Computed values

* MgZn₃Pt₆Si₂ [R3m]: DFT (PBEsol) highest zone-centre vibration of the computed cell 507.4 cm⁻¹
* ordered AlAs₀.₂₅P₀.₇₅ [Pm3̄m]: DFT (PBEsol) highest zone-centre vibration of the computed cell 301.4 cm⁻¹, energy of mixing from AlAs and AlP in the Fm-3m structure 14.59 meV/atom
* InGa₃As₂Sb₂ [Fmm2]: r2SCAN meta-GGA highest zone-centre vibration of the computed cell 241.6 cm⁻¹, energy of mixing from Ga2AsSb and In2AsSb in the P-4m2 structure 10.45 meV/atom
* Sc₄Ni₈Pt₈Zn₃Au [Fmm2]: PET-OMat-S (machine-learned potential) highest zone-centre vibration of the computed cell 338.6 cm⁻¹, energy of mixing from ScNi2Pt2Au and ScNi2Pt2Zn in the Imm2 structure -7.139 meV/atom
* Ta₂Ni₃Rh [Amm2]: MACE-MPA-0 (machine-learned potential) highest zone-centre vibration of the computed cell 204.3 cm⁻¹
* LaScO₂S [Cmcm]: SevenNet-0 (machine-learned potential) highest zone-centre vibration of the computed cell 610.3 cm⁻¹
* Ca₂LaFe₃O₉ [P3̄m1]: SevenNet-l3i5 (machine-learned potential) highest zone-centre vibration of the computed cell 526.6 cm⁻¹
* Be3Zn2CdSe3Te3 [P31m]: DFT (PBEsol) highest zone-centre vibration of the computed cell 505.9 cm⁻¹, energy of mixing from BeCdSeTe and BeZnSeTe in the P3m1 structure -2.840 meV/atom
* BiSb₃SeTe₅ [Imm2]: SevenNet-0 (machine-learned potential) highest zone-centre vibration of the computed cell 128.8 cm⁻¹
* Sc₂Al₄As₅Se [C2]: MACE-MPA-0 (machine-learned potential) highest zone-centre vibration of the computed cell 268.8 cm⁻¹, energy of mixing from Sc6As5Se and Al6As5Se in the C2/m structure 80.89 meV/atom
* CdIn2Sn6 [Immm]: SevenNet-0 (machine-learned potential) highest zone-centre vibration of the computed cell 84.87 cm⁻¹, energy of mixing from CdIn8 and CdSn8 in the I4/mmm structure -8.673 meV/atom
* TiTa2Nb3Ge3 [R3]: r2SCAN meta-GGA highest zone-centre vibration of the computed cell 281.3 cm⁻¹
* InCu₅Ga₂ [I4/mmm]: PET-OMAD-S (machine-learned potential) (remark: doubtful: it relaxed to a cell whose proportions differ from the given one's by over 8%) highest zone-centre vibration of the computed cell 235.9 cm⁻¹, energy of mixing from In3Ga and Cu3Ga in the Pm-3m structure 92.31 meV/atom
* Pt₁₀CuAg [Cm]: PET-MAD-S 1.6 (machine-learned potential) (remark: doubtful) highest zone-centre vibration of the computed cell 215.4 cm⁻¹, energy of mixing from Pt5Cu and Pt5Ag in the Amm2 structure 3.350 meV/atom
* FeSnPb₂O₆ [R3]: rVV10 (remark: doubtful) highest zone-centre vibration of the computed cell 592.1 cm⁻¹
* ordered Zr₀.₇₅Ti₀.₂₅O₂ [Immm]: DFT (PBEsol) highest zone-centre vibration of the computed cell 779.0 cm⁻¹